With HSE06+D3, we obtain for AgCuInGaTe4 (space group #82) a calculated min. direct gap of 1.27 eV, a calculated electronic band gap Eg with SOC included of 1.03 eV, a density of 6.18 g/cm^3 and an E_compound − E_competing phases of 4 meV per atom.
Calculations on SrRhTeO6 (space group #149) with HSE06 hybrid DFT yield a calculated min. direct gap of 1.83 eV, a density of 5.45 g/cm^3 and an E_compound − E_competing phases of -17 meV per atom.
With HSE06 hybrid DFT, we obtain for Na2Se2 (space group P63/mmc) a calculated min. direct gap of 1.42 eV and a calculated electronic band gap Eg with SOC included of 1.28 eV.
With r²SCAN+U, we obtain for SnVO4 (space group #109) a calculated min. direct gap of 1.24 eV.
With HSE06 hybrid DFT, we obtain for Sr2La2Cr3MoO12 (space group #12) a calculated min. direct gap of 1.47 eV and a calculated electronic band gap Eg with SOC included of 1.38 eV.
When BeO (P63mc) is measured, the band gap is 10.6 eV. Calculations on bromellite (beryllium oxide) with HSE06 hybrid DFT yield a calculated min. direct gap of 9.52 eV.
Calculations on monoclinic scandium oxyfluoride (space group #14) with PBE0 yield a calculated min. direct gap of 7.36 eV, a density of 3.87 g/cm^3 and an E_compound − E_competing phases of -12 meV per atom.
With HSE06 hybrid DFT, we obtain for Ca5V3O13 (space group #176) a calculated min. direct gap of 3.44 eV.